Task: estimate the LAK on r2SCAN geometries result for an O atom (of a hydroxyl; neighbours In at 2.19 Å (which has 5 O), In at 2.30 Å (6 O); H at 0.970 Å; 0.97 Å from the defect) at interstitial H (charge -1; as a hydroxyl; nearest metals In at 2.5 Å, In at 2.7 Å, Ga at 2.9 Å, In at 3.0 Å and Ga at 3.0 Å) in low-density non-crystalline InGaZnO$_{4}$ (mass density 5.53 g/cm³) (remark: such values missed their lab check; a learned potential made the glass; it may ionize in a larger cell; metals trap two of the electrons, and in HSE06 such forms are almost never as stable as charge +1; the sign means little, as η is near 1).
Answer: quadrupole coupling C_Q of ¹⁷O -6.78 MHz and field-gradient asymmetry η 0.79